Computed values

compound & system & method & remark & ⟨ε_∞⟩ \\
\hline
polar orthorhombic HfO₂ (space group 29) with cation-site Sc at 6.25% and compensating O vacancies on 1.56% of the O sublattice & fully relaxed, single Hf₃₀Sc₂O₆₃ SQS & DFT (LDA) & not checked against measurements & 5.12 \\
polar orthorhombic (Pca21) Hf0.5Zr0.5O2 with Al on 12.5% of the cation sites and Nb on 12.5% of the cation sites & stress-free, one quasi-random Hf12Zr12Al4Nb4O64 cell & DFT (LDA) & not checked against measurements & 5.38 \\
polar orthorhombic (Pca21) HfO2 with Y on 12.5% of the cation sites and Nb on 12.5% of the cation sites & stress-free, one quasi-random Hf24Y4Nb4O64 cell & DFT (PBEsol) & not checked against measurements & 5.31 \\
polar Pca2₁ ZrO₂ with cation-site fractions of 12.5% In and 12.5% Ta & fully relaxed, single Zr₂₄In₄Ta₄O₆₄ SQS & DFT (PBEsol) & not checked against measurements & 5.55 \\
polar orthorhombic (Pca21) Hf0.5Zr0.5O2 with Tm on 18.8% of the cation sites and compensating vacancies on 4.69% of the O sites & stress-free, one quasi-random Hf13Zr13Tm6O61 cell & DFT (LDA) & not checked against measurements; the polar phase is strongly distorted & 5.08 \\
tetragonal P42/nmc ZrO₂ with Ge substituting 6.25% of the cations & on a (001) polar-phase template at -2% epitaxial strain, in its own energetically favored orientation, one Zr₃₀Ge₂O₆₄ quasirandom configuration & DFT (PBEsol) & not checked against measurements & 5.52 \\
charge-compensated Er-doped tetragonal Hf₀.₅Zr₀.₅O₂ (P42/nmc) with Er on 18.8% of cation sites and vacancies on 4.69% of O sites & fully relaxed, single Hf₁₃Zr₁₃Er₆O₆₁ SQS & r2SCAN+rVV10 & not checked against measurements; the tetragonal cell is distorted, and is tetragonal only on average; nearer to cubic than to tetragonal & 4.74 \\
polar orthorhombic (Pca21) Hf0.5Zr0.5O2 with Fe on 6.25% of the cation sites and compensating vacancies on 1.56% of the O sites & stress-free, one quasi-random Hf15Zr15Fe2O63 cell & DFT (PBEsol) & not checked against measurements & 5.50 \\
polar orthorhombic HfO₂ (space group 29) with cation-site Er at 12.5% and compensating O vacancies on 3.12% of the O sublattice & fully relaxed, single Hf₂₈Er₄O₆₂ SQS & DFT (PBEsol) & not checked against measurements & 4.99 \\
Al:ZrO₂, tetragonal P42/nmc, 6.25% cation-site substitution with 1.56% compensating and 3.12% additional uncompensated O-site vacancies & fully relaxed, single Zr₃₀Al₂O₆₁ SQS & r2SCAN+rVV10 & not checked against measurements & 5.41 \\
Pca2₁ Hf₀.₅Zr₀.₅O₂ with 6.25% Nb on cation sites and 3.12% N on anion sites & fully relaxed, single Hf₁₅Zr₁₅Nb₂O₆₂N₂ SQS & DFT (r2SCAN) & not checked against measurements & 5.08 \\
(Y,Sc):ZrO₂, tetragonal P42/nmc, 6.25% Y plus 6.25% Sc cation-site substitution with compensating vacancies on 3.12% of O sites & fully relaxed, single Zr₂₈Y₂Sc₂O₆₂ SQS & hybrid DFT (HSE06) & not checked against measurements; the tetragonal cell is distorted, and is tetragonal only on average & 4.61 \\
tetragonal P42/nmc HfO₂ with Ce substituting 12.5% of the cations & on a (111) polar-phase template at +2% epitaxial strain, in its own energetically favored orientation, one Hf₂₈Ce₄O₆₄ quasirandom configuration & r2SCAN+rVV10 & not checked against measurements; the tetragonal cell is distorted, and is tetragonal only on average & 5.03 \\
tetragonal (P42/nmc) ZrO2 with Ga on 6.25% of the cation sites and Ta on 6.25% of the cation sites & stress-free, one quasi-random Zr28Ga2Ta2O64 cell & DFT (LDA) & not checked against measurements; the cell is held, and may deform if free & 5.55 \\
tetragonal (P42/nmc) Hf0.5Zr0.5O2 with Y on 6.25% of the cation sites and compensating vacancies on 1.56% of the O sites & clamped to the polar phase's (001) plane at -3% biaxial strain, in its own lowest orientation, one quasi-random Hf15Zr15Y2O63 cell & DFT (PBEsol) & not checked against measurements & 5.32 \\
ZrO₂ (Pca2₁) doped with Sn at 18.8% of the cation sublattice & fully relaxed, single Zr₂₆Sn₆O₆₄ SQS & DFT (PBEsol) & not checked against measurements & 5.43 \\